Calculated properties

formula & space group & system & functional & result \\
\hline
Sc$_{2}$TaPd$_{9}$ intermetallic & P4/mmm & - & r2SCAN & interband ε$_{2}$ at 0.5 eV 5.9; interband ε$_{2}$ at 0.75 eV 2.9; interband ε$_{2}$ at 1 eV 8.1; interband ε$_{2}$ at 1.25 eV 13; interband ε$_{2}$ at 1.5 eV 27; interband ε$_{2}$ at 2 eV 43 \\
Au$_{4}$Zn$_{3}$In intermetallic & Pmma & - & r2SCAN & reflectance at 450 nm 79 %; reflectance at 550 nm 76 %; reflectance at 633 nm 75 %; reflectance at 650 nm 75 % \\
Os1 P1 S1 & P2$_{1}$/c & - & HSE06 & computed min. direct gap 2.05 eV; computed band gap including spin-orbit coupling 1.56 eV; computed min. direct gap (incl. SOC) 1.97 eV \\
Sr5Al9 & R-3m & - & r2SCAN & Al 3p PDOS per atom integrated over occupied states 2.6; centre of gravity of the occupied Al 3p states with respect to the Fermi energy -2.37 eV \\
strontium selenide (SrSe$_{2}$) & I4/mcm & - & r2SCAN+rVV10 & average volume of strontium atoms by Bader partitioning 19.0 Å^3; average volume of selenium atoms by Bader partitioning 31.5 Å^3 \\
LaMgNiGa2 & Imm2 & - & r2SCAN & ratio of absorption cross-section to particle volume for a small sphere suspended in water at wavelengths of 400 to 700 nm 17 μm²/μm³; ratio of absorption cross-section to particle volume for a small sphere suspended in water at wavelengths of 700 to 1350 nm 6.3 μm²/μm³ \\
Y$_{2}$NiSn$_{2}$ intermetallic & C2/m & - & r2SCAN & shear elastic modulus 43.0 GPa; elastic modulus 110 GPa; Poisson's ratio ν 0.28; mass per unit volume 6.78 g/cm^3; inverse volume compressibility 83.8 GPa; universal elastic anisotropy (A$_{U}$) 0.25 \\
Ga$_{7}$Sn intermetallic & I4/mmm & - & r2SCAN & Ga 4s partial density of states at the Fermi level per eV per Ga atom 0.11; Ga 4p partial density of states at the Fermi level per eV per Ga atom 0.25; Sn 5s partial density of states at the Fermi level per eV per Sn atom 0.088; Sn 5p partial density of states at the Fermi level per eV per Sn atom 0.31 \\
Pd5SbSe2 & I4/mmm & 121Sb Mössbauer spectrum & r2SCAN+rVV10 & Sb Mössbauer isomer shift with respect to InSb 0.78 mm/s; nuclear quadrupole coupling constant of antimony -0.83 mm/s; EFG tensor eigenvalue V$_{zz}$ for Sb 1.90 ×10²¹ V/m²; electric field gradient asymmetry η at the antimony nucleus 0.00 \\
magnesium tantalum fluoride (MgTaF$_{6}$) & P-1 & - & r2SCAN & electron effective mass m$_{e}$* at 26° to [10−1] 18 m_e; electron effective mass m$_{e}$* at 7° to [1−10] 41 m_e \\
tantalum vanadium telluride (TaVTe$_{3}$) & C2/m & - & r2SCAN+rVV10 & slope of ln(magnetic moment) vs. ln(volume) 2.04; inverse volume compressibility 30.0 GPa \\
ScNi3Zn9 & C2/m & - & r2SCAN & average volume of scandium atoms by Bader partitioning 11.8 Å^3; average volume of nickel atoms by Bader partitioning 13.3 Å^3; average volume of zinc atoms by Bader partitioning 14.0 Å^3 \\